Calculations on AlY3H4 [P4/mmm] with r²SCAN yield a H2 release energy of 2.34 eV per molecule and a first-stage gravimetric H2 release capacity of 0.34 %.
With r²SCAN, we obtain for RuCa2SrH8 [P-3m1] (remark: the crystal is unstable) a H2 release energy of 1.17 eV per molecule.
With r²SCAN, we obtain for PtCaH6 [R-3m] (remark: the crystal is unstable) a H2 release energy of 0.17 eV per molecule.
With r²SCAN, we obtain for MnCs2H9 [P63/mmc] a H2 release energy of -0.01 eV per molecule and a first-stage gravimetric H2 release capacity of 0.92 %.
Calculations on Ni2MgH3 [I4/mmm] with r²SCAN (remark: the crystal is unstable) yield a H2 release energy of 0.19 eV per molecule.
With r²SCAN, we obtain for NiMgH2 [P4/mmm] (remark: the crystal is unstable) a H2 release energy of -0.16 eV per molecule.
Calculations on ThY3H6 [R-3m] with r2SCANh (remark: the crystal is unstable) yield a H2 release energy of 2.35 eV per molecule.
With r²SCAN, we obtain for NiMgH3 [Pm-3m] (remark: the crystal is unstable) a H2 release energy of -0.48 eV per molecule.